Calculated properties

hydroxylated m-HfO<sub>2</sub>(-111) with terminal and bridging OH coverages of 2.3 and 2.3 nm⁻², surface Hf atom (bonded to 6 O, and to N of the adsorbate; 1.8 Å below the adsorbate-free surface's top heavy atom; one of 2 alike) beside the adsorbed product of the step O-Zr(NMe2)3* + H2O → O-Zr(NMe2)2(OH)* + HNMe2 (earlier: Zr(NMe2)4 binds at O-H and loses NMe2 as HNMe2), areal coverage of 0.76 per square nanometer / PBEsol ΔSCF on r²SCAN+rVV10 geometries (remark: its lab check passed, but had no case like this; its calibration, in a metal, may not carry over; the product may have lower forms; less sure for a transition metal in a compound) / core-level Hf 4f7/2 binding energy (from the vacuum level of the adsorbate-free surface, calibrated to one measured line): 20.96 eV